DFT results

Au4Ga2Sn4BiSb (P-42m) / GGA-PBEsol / energy of mixing from Au2GaSn2Sb and Au2GaSn2Bi in the P-4m2 structure: -0.392 meV/atom